| Crystal | Symmetry | Theory | ΔE(VB1–VB2) [eV] |
|---|---|---|---|
| Be3 Cd4 O12 Se1 Si3 | P-43n | r²SCAN | 0.00 |
| Li5CuS3 | C2/c | r²SCAN | 0.02 |
| La3 N1 S3 | Pnma | r²SCAN | 0.00 |
| Hf1 K3 La3 Se8 | R-3m | r²SCAN+rVV10 | 0.00 |
| C4H16N10O6S | P-1 | r²SCAN+rVV10 | 0.06 |
| Tl2ZnGeTe4 | I-42m | r²SCAN+rVV10 | 0.50 |
| Ca2 Cs3 Pa1 S6 | C2/m | r²SCAN+rVV10 | 0.04 |
| Al1 Ge1 Se3 | P-31m | r²SCAN+rVV10 | 0.33 |
| Rb3NbPo2Se2 | Fmm2 | r²SCAN+rVV10 | 0.25 |
| Ca1 Mg2 O7 Ti2 | Imm2 | r²SCAN | 0.00 |
| Ag5 F8 Li3 | R-3m | r²SCAN | 0.00 |
| TlCu3Co4O12 | Im-3 | r²SCAN+U | 0.00 |
| C13H15NO5S | P-1 | r²SCAN+rVV10 | 0.05 |
| F7 In3 Se1 | P3m1 | r²SCAN+rVV10 | 0.00 |
| Cs1 Cu2 Rb1 Se2 | P21/m | r²SCAN+rVV10 | 0.01 |
| BaIn2O4 | Fd-3m | r²SCAN | 0.00 |